DFT results

* tetragonal BGeLiO4 [#82], +0.8% (001) biaxial strain: DFT-PBEsol (remark: without LO-TO splitting) top zone-centre optical mode 922 cm⁻¹
* tetragonal GaRu2Ti [#123]: PET-OMat-S (machine-learned potential) (remark: without LO-TO splitting) top zone-centre optical mode 254 cm⁻¹
* VMoN2 [Imm2]: PET-MAD-S 1.6 (machine-learned potential) (remark: without LO-TO splitting) top zone-centre optical mode 599 cm⁻¹
* L12 Cu3Pt, P = 4.5 GPa: PET-OMAD-S (machine-learned potential) (remark: without LO-TO splitting) top zone-centre optical mode 247 cm⁻¹
* orthorhombic AlIn2P3 [#44]: PET-OMAD-S (machine-learned potential) (remark: without LO-TO splitting) top zone-centre optical mode 412 cm⁻¹
* trigonal AlN3ScY [#156]: DFT-PBEsol (remark: without LO-TO splitting) top zone-centre optical mode 659 cm⁻¹
* cubic AuIn2 [#225], (111) in-plane biaxial strain of +3%, no out-of-plane cell relaxation: DFT-r2SCAN (remark: without LO-TO splitting) top zone-centre optical mode 108 cm⁻¹
* hexagonal Tl [#194], P = 2 GPa: DFT-PBEsol (remark: without LO-TO splitting) top zone-centre optical mode 98 cm⁻¹